DFT results

Crystal	Symmetry	System	Functional	Remark	n_BSE(589 nm)
KAlSe2	I-42d, no. 122	at 6 GPa	G0W0+BSE	-	2.360
strontium aluminum tantalate	P4/mmm, no. 123	P4/mmm configuration 2 prior to optimization	HSE06+BSE	-	2.115
MgGaAlS3Se	P1, no. 1	-	HSE06+BSE	-	2.466
Y3O4Br	P4/mmm, no. 123	-	HSE06+BSE	-	2.085
wurtzite MgTe	P63mc	+1.8% shear strain between [1-100] and [11-20]	HSE06+BSE	-	2.744
Sr2Y2O5	P4/mmm, no. 123	-	HSE06+BSE	-	2.061
Pb2FeTaO6	Pmm2	+2% uniaxial strain along [001]	HSE06+BSE	not the ground state	2.396
Li4AlGa3O8	P1, no. 1	-	G0W0+BSE	-	1.744